First-principles data

According to r2SCAN meta-GGA, the (110) surface of Fe2CoNi4 (space group I4/mmm) (8.7 Å film) has a DOS near EF (about ±0.2 eV) of 0.872 states/eV per atom, an electron spin polarization in an energy window around EF of -69.79 % and a max. atomic spin moment ms of 3.243 μ_B. At the r2SCAN meta-GGA level, Ag₆SnSr₂ (space group P3̄m1, no. 164) shows a DOS near EF (about ±0.2 eV) of 0.431 states/eV per atom. According to AM05, the (001) surface of AlFeGe (space group P4/nmm, no. 129) (16.4 Å film) has a DOS near EF (about ±0.2 eV) of 0.560 states/eV per atom. According to MS-PBEl, ZrCo2P2 (space group P-3m1) has a DOS near EF (about ±0.2 eV) of 0.825 states/eV per atom. According to BEEF-vdW, the (001) surface of Co₂Sc₃Zr₂ (space group C2/m, no. 12) (22.3 Å film) has a DOS near EF (about ±0.2 eV) of 1.267 states/eV per atom. According to GGA-PBEsol, a (101̄0)-oriented film of GeMn₂ (about 14 Å thick, with Ni for the outermost Mn) has a DOS near EF (about ±0.2 eV) of 0.899 states/eV per atom, an electron spin polarization in an energy window around EF of -3.77 % and a max. atomic spin moment ms of 2.538 μ_B. At the HSE06 hybrid DFT level, the (010) surface of GeSi3C3Sn (space group Amm2) (13.8 Å film) (remark: doubtful) shows a DOS near EF (about ±0.2 eV) of 0.240 states/eV per atom. According to r2SCAN meta-GGA, a (001) film of Au4Ag3In2 (about 8 Å thick (on the ordered crystal's own axes), with Sn for the outermost Ag) has a DOS near EF (about ±0.2 eV) of 0.332 states/eV per atom. According to GGA-PBEsol, the (100) surface of Au₃In₂Pt (space group C2/m, no. 12) (6.3 Å film) has a DOS near EF (about ±0.2 eV) of 0.435 states/eV per atom. At the HSE06 hybrid DFT level, Mo₂Ti (space group P3̄m1, no. 164) shows a DOS near EF (about ±0.2 eV) of 0.786 states/eV per atom and a Fermi-surface average of vF of 4.879 10⁵ m/s. At the HSE06 hybrid DFT level, the (100) surface of Fe₄NiPd₂Pt₂ (space group C2/m, no. 12) (10.7 Å film) shows a DOS near EF (about ±0.2 eV) of 0.352 states/eV per atom, an electron spin polarization in an energy window around EF of -45.81 % and a max. atomic spin moment ms of 3.570 μ_B. At the GGA-PBEsol level, the (11-20) surface of V2CS (space group R-3m) (9.1 Å film) shows a DOS near EF (about ±0.2 eV) of 0.852 states/eV per atom.